## hexagonal In4CuPt4 (space group P-6m2)
r²SCAN results
net moment: 0.00 μB/atom

## monoclinic TiFe2O5 (space group Pm)
r2SCAN+U results
magnetisation with spins free to turn: 0.00 T
net moment per magnetic atom with spins free to turn: 0.00 μB

## trigonal TaTiB2N(20-21) surface (space group P3m1)
GGA-PBEsol results
surface energy: 3.33 J/m2

## triclinic AgAsSe3 (space group P-1)
r2SCAN+rVV10 results
calculated band gap: 0.65 eV

## LaY3O6 (space group Ia-3), no spin
r2SCAN+rVV10 results
volume: 15.6 Å³/atom

## rhombohedral W5Al12O33 (space group R-3c)
HSE results
calculated least direct gap: 4.27 eV
calculated band gap with spin-orbit coupling: 3.78 eV

## tetragonal Cu2BaS2
r²SCAN results
density: 5.71 g/cm³
energy above competing phases: 19 meV/atom
cohesive energy: 4.26 eV/atom

## tetragonal GaZnMn2(213) surface (space group I4/mmm)
r²SCAN results
surface energy: 1.46 J/m2

## Zn3Be3Se4S2 (space group P1)
r²SCAN results
net moment: 0.00 μB/atom

## orthorhombic MoTa2N5 (space group Immm)
r²SCAN results
volume: 11.8 Å³/atom

## Li2MgO2 (space group I-42d)
r²SCAN results
net moment: 0.00 μB/atom

## monoclinic URb3Te4(10-1) surface (space group P2/c)
r2SCAN+rVV10 results
surface energy: 0.32 J/m2

## tetragonal Ti4O5 (space group I4/m)
r2SCAN+U results
net moment: 0.00 μB/atom

## orthorhombic Hf2SrO5 (space group Fddd)
r²SCAN results
volume: 13.7 Å³/atom

## monoclinic Ag4K4BrF15 (space group Cm)
a learned potential, harmonic, on a structure that the potential relaxed and DFT didn't results
lowest optical phonon at Γ (negative if imaginary) by a learned potential: 29 cm⁻¹
highest phonon at Γ without the LO shift by a learned potential: 648 cm⁻¹
lowest phonon among the waves that double the cell (negative if imaginary) by a learned potential: 19 cm⁻¹
most imaginary phonon (negative, or 0 if there is none) by a learned potential: 0 cm⁻¹
top of the phonon spectrum by a learned potential: 660 cm⁻¹
mean phonon frequency by a learned potential: 240 cm⁻¹

## orthorhombic Ti8Ni2CaNaN12(100) surface (space group Pmma)
r²SCAN results
surface energy: 1.38 J/m2